According to PET-MAD-S 1.6 (machine-learned potential), Y₂CuAs₂ in No. 194 has a second-order elastic constant C44 of 57.11 GPa, a Poisson's ratio (Voigt–Reuss–Hill average) of 0.249, a longitudinal wave velocity of the polycrystalline aggregate of 4.907 km s⁻¹, a polycrystalline transverse sound velocity of 2.836 km s⁻¹ and a Θ_D (elastic) of 339.2 K.